Calculated properties

Within r²SCAN+U, CuAs$_2$O$_6$ (No. 12) is found to have a density of 5.75 g/cm³ and an energy above competing phases of -16 meV/atom. Within diffusion Monte Carlo on cohesion (with LDA's fixed nodes), cubic BAs is found to have a cohesive energy by diffusion Monte Carlo of 4.64 eV per atom. Al6WO12 (R-3) was studied in HSE06, where its volume equals 9 Å³ per atom. HfCrSn$_2$ (No. 55) was studied in r2SCAN, where its theoretical band gap equals 0.0 eV.